Computed values

[ωB97M-V//r2SCAN+rVV10] alpha-AlF₃(112̄0), reaction Al* + 3 F* + H2(g) → Al vacancy + AlHF2(g) + HF(g) at a top Al atom (originally bonded to 5 F), A = 1.39 nm² per surface cell (remark: r2SCAN+rVV10 missed its lab check on which materials etch): overall reaction energy, normalized per atom removed = 5.57 eV
[r2SCAN+rVV10] bulk ZrF₄ crystal in C2/c, etch reaction ZrF4(s) + 4 H2(g) → ZrH4(g) + 4 HF(g): overall reaction energy, normalized per atom removed = 12.28 eV